rhombohedral Ca<sub>3</sub>ScTa<sub>3</sub>N<sub>8</sub> (R-3m) by r2SCAN => conduction-band effective mass parallel to the ab plane 0.30 m_0, conduction-band effective mass along c 0.31 m_0
CaRhIrAs2 (I-4m2) by r2SCAN => number of electrons in occupied 4d states per Rh atom 8.2, DOS-weighted average of E − E<sub>F</sub> over occupied Rh 4d states -3.44 eV, number of electrons in occupied 5d states per Ir atom 7.9, DOS-weighted average of E − E<sub>F</sub> over occupied Ir 5d states -3.70 eV, number of electrons in occupied 4s states per As atom 1.7, DOS-weighted average of E − E<sub>F</sub> over occupied As 4s states -12.27 eV
triclinic C<sub>15</sub>H<sub>17</sub>NO<sub>2</sub>S (P-1) by r²SCAN+rVV10 => mean atomic volume 9 Å3/atom
ZrNb2Sb (Cmcm) by r2SCAN => reflectivity at 450 nm 53 %, reflectivity at 550 nm 51 %, reflectivity at 633 nm 53 %, reflectivity at 650 nm 54 %
triclinic Gd<sub>3</sub>AuO<sub>6</sub> (P-1) by r2SCAN => Curie–Weiss temperature -20 K
monoclinic KTcF<sub>5</sub> (C2/c) by r2SCAN => V<sub>zz</sub> at the K nucleus -1.01 ×10²¹ V/m², (V<sub>xx</sub> − V<sub>yy</sub>)/V<sub>zz</sub> at the K site 0.03, K quadrupolar coupling constant C<sub>Q</sub> (absolute value) 1.47 MHz, highest pure quadrupole resonance frequency of potassium 0.736 MHz, V<sub>zz</sub> at the Tc nucleus 18.6 ×10²¹ V/m², (V<sub>xx</sub> − V<sub>yy</sub>)/V<sub>zz</sub> at the Tc site 0.30
Y6RhP2Se3 (C2/m) by r2SCAN => mean atomic volume 24 Å3/atom
orthorhombic Y<sub>3</sub>Ru (Cmcm) by r2SCAN => Re(ε) at 633 nm 0.39, imaginary part of the dielectric constant at a wavelength of 633 nm 20
tetragonal Ti<sub>4</sub>VRh<sub>3</sub> (P4/mmm) by r2SCAN => E<sub>f</sub> -0.6 eV atom⁻¹
monoclinic Pd<sub>8</sub>Al<sub>2</sub>Sb (C2/m) by r2SCAN (remark: metallic, and in good metals electrons carry most of the heat) => Pugh's ratio B/G 3.83, longitudinal sound velocity 4.39 km s⁻¹, sound velocity v<sub>T</sub> (shear mode) 1.93 km s⁻¹, average speed of sound 2.18 km s⁻¹, characteristic Debye temperature Θ 261 K, theoretical minimum κ<sub>L</sub> 0.74 W/mK
Mn2AgAu8 (C2/m) by r2SCAN => largest local spin moment inside an integration sphere 4.27 μB
tetragonal Ce<sub>4</sub>Si<sub>2</sub>O<sub>7</sub>Se<sub>3</sub> (I4<sub>1</sub>/amd) by HSE06 => calculated band gap E<sub>g</sub> 3.2 eV